With r²SCAN+rVV10, we obtain for the (11-20) facet of PdRe (No. 187) a work function Φ of 4.7 eV.

Calculations on the (110) surface of K3Ir4Ge4 (I-43m) with r²SCAN+rVV10 yield a work function Φ of 2.5 eV.